K2NiP in P-6m2 (element: Ni) was studied in r²SCAN, where its mean screening shift of Ni 2p3/2 equals -0.01 eV.
LaNi4In in Cmmm (element: Ni) was studied in r²SCAN, where its mean screening shift of Ni 2p3/2 equals -0.26 eV.
Within r²SCAN, LaNi2P2 in I4/mmm (element: Ni) is found to have a mean screening shift of Ni 2p3/2 of -0.10 eV.
Within r²SCAN, SrNiP in P63/mmc (element: Ni) is found to have a mean screening shift of Ni 2p3/2 of -0.18 eV.
LiNiN in P-6m2 (element: Ni) was studied in r²SCAN, where its mean screening shift of Ni 2p3/2 equals -0.28 eV.
Within r²SCAN, La2MgNi2 in P4/mbm (element: Ni) is found to have a mean screening shift of Ni 2p3/2 of -0.09 eV.
Within r²SCAN, Tm4Ni2InGe4 in C2/m is found to have a mean screening shift of Ni 2p3/2 of -0.09 eV.
Within r²SCAN, NiRhP in P-62m is found to have a mean screening shift of Ni 2p3/2 of -0.06 eV.